With r2SCAN+rVV10, we obtain for the reaction Hf(NEtMe)4 → Hf(NEtMe)3* + NEtMe* (Hf(NEtMe)4 = tetrakis(ethylmethylamido)hafnium) on amorphous HfO2 with 6.7 OH per nm² (1.19 nm² cell) (remark: not checked against measurements; one patch of a glass that a learned potential made) a ΔE_rxn (separated reactants → adsorbed products) of -1.00 eV.